First-principles data

crystal; symmetry; method; result
tetragonal GdFeCoSi2; I-4m2; r2SCAN; "resistivity × MFP, worst axis 17.5 ×10⁻¹⁶ Ω m²; current spin polarization 2 %"
orthorhombic Sc3Pt4Sn4; Immm; r2SCAN; resistivity × MFP, worst axis 49.2 ×10⁻¹⁶ Ω m²
hexagonal Y2Ni2Te; P-6m2; r2SCAN; "resistivity × MFP, worst axis 98.1 ×10⁻¹⁶ Ω m²; current spin polarization 21 %"
orthorhombic Nb2FeIr5; Amm2; r2SCAN; resistivity × MFP, worst axis 25.3 ×10⁻¹⁶ Ω m²